First-principles data

Compound, Symmetry, Case, Method, Remark, Result
BaMgCdSb2, F222, -, HSE06, -, Γ-point frequency of the computational cell's topmost phonon branch 237.4 cm⁻¹; BaMg2Sb2–BaCd2Sb2 mixing energy (I4/mmm endmembers as reference) -10.51 meV/atom
MoTaHf2C4, "I4/mmm, no. 139", -, PBEsol, -, lowest q = 0 optical phonon frequency ν_opt (minus sign if imaginary) 139.9 cm⁻¹
Al4Cu4Mo3V, "I4mm, no. 107", -, r2SCAN, -, E_f -0.19 eV per atom
Hg3MgS4, "P3m1, no. 156", +2.25% shear strain between [1-100] and [0001], PBEsol, -, strain energy per atom 0.527 meV/atom; τ 0.305 GPa
SnSrNa2Br6, "R3, no. 146", on the lattice of Na2CaSnBr6, HLE17, -, calculated band gap 4.23 eV
Y5Si2O12, C2/m, -, MACE-MPA-0 (machine-learned potential), without LO-TO splitting, highest phonon wavenumber at q = 0 (without LO–TO splitting) 655 cm⁻¹
IBr (iodine monobromide), "P21/c, no. 14", at 4 GPa, LDA, -, average volume per atom 28.3 Å³/atom
LiCsS, "P-6m2, no. 187", -, PBEsol, -, static dielectric constant ε_0 9.1